Within r2SCAN+rVV10, monoclinic TiInPdTe$_3$ (space group P2$_1$/m) is found to have an absolute value of eQV_zz/h at the indium nucleus of 65.7 MHz, a highest-frequency In NQR line of 10.9 MHz, a principal EFG component V$_{zz}$ at the Ti site of -2.00 ×10²¹ V/m², an EFG asymmetry (Ti) of 0.25, an absolute value of eQV_zz/h at the titanium nucleus of 11.9 MHz and a highest-frequency Ti NQR line of 2.54 MHz. Within r²SCAN, monoclinic In$_2$ZnAg$_4$ (space group C2/m) is found to have an absolute value of eQV_zz/h at the indium nucleus of 223 MHz and a highest-frequency In NQR line of 36.4 MHz. Within r²SCAN, rhombohedral KNaB$_2$H$_8$ (space group R$\bar{3}$m) is found to have an absolute value of eQV_zz/h at the sodium nucleus of 0.088 MHz, a highest-frequency Na NQR line of 0.044 MHz, a principal EFG component V$_{zz}$ at the B site of -0.24 ×10²¹ V/m², an EFG asymmetry (B) of 0.00, an absolute value of eQV_zz/h at the boron nucleus of 0.238 MHz and a highest-frequency B NQR line of 0.119 MHz. Within r²SCAN, tetragonal Ru$_5$Nb$_2$MgB$_2$ (space group P4/mbm) is found to have an absolute value of eQV_zz/h at the niobium nucleus of 12.5 MHz, a highest-frequency Nb NQR line of 2.06 MHz, a principal EFG component V$_{zz}$ at the B site of 0.28 ×10²¹ V/m², an EFG asymmetry (B) of 0.04, an absolute value of eQV_zz/h at the boron nucleus of 0.274 MHz and a highest-frequency B NQR line of 0.137 MHz.